Simulation summary

DFT (r2SCAN) gives Ga2InSc6Al3N12 in P-1 a cell volume per atom of 10.4 A^3/atom.
DFT (r2SCAN) predicts that VGa3 in I4/mmm has a cell volume per atom of 14.4 A^3/atom.